With r²SCAN+U+rVV10 shifted to the HSE06 gap, we obtain for KZnCrCl6 (P-31c) an ordinary-ray index of refraction at a wavelength of 589 nm of 1.82 and a refractive index along the c axis at 589 nm of 1.78.

With r2SCAN, we obtain for barium hexafluororhodate(IV) (R-3) a mean Bader effective charge QB of Ba of 1.79 e, a mean Bader effective charge QB of Rh of 2.02 e and a mean Bader effective charge QB of F of -0.63 e.

Calculations on intermetallic La2IrZnIn (P2_1/m) with r2SCAN yield a ρ × λ (worst axis) of 34.8 ×10⁻¹⁶ Ω m².

With r2SCAN, we obtain for Mg8Ga3Ge2 (Cmmm) a CIE L* of 81, an a* value of -1, a colour coordinate b* of -2 and a metric chroma C*ab of 3.

Calculations on the thallium nickel manganese selenide TlNiMnSe3 (P2_1/m) with r2SCAN yield an absolute value of the spin moment μS at the Ni site (SOC included) of 0.98 μB, an absolute value of the spin moment μS at the Mn site (SOC included) of 3.75 μB, an absolute value of the spin moment μS at the Se site (SOC included) of 0.15 μB and a net spin magnetic moment including spin–orbit interaction of 2.31 μB per formula unit.

With r2SCAN, we obtain for intermetallic Y2CuZn (P4/mmm) an electric field gradient (EFG) Vzz at yttrium nuclei of -0.26 ×10²¹ V/m², an electric field gradient asymmetry η at the yttrium nucleus of 0.16, an electric field gradient (EFG) Vzz at copper nuclei of 0.74 ×10²¹ V/m², an electric field gradient asymmetry η at the copper nucleus of 0.00, a Cu NQCC (absolute value) of 3.94 MHz and a highest pure quadrupole resonance frequency of copper of 1.97 MHz.

Calculations on intermetallic YTi6Sn4 (R-3m) with r2SCAN yield a mean Bader effective charge QB of Y of 1.57 e, a mean Bader effective charge QB of Ti of 0.83 e and a mean Bader effective charge QB of Sn of -1.64 e.

Calculations on Pt5CuZn6 (P2/m) with r2SCAN yield an interband part of Im ε(ω) at a photon energy of 3 eV of 9.6 and an interband part of Im ε(ω) at a photon energy of 5 eV of 7.0.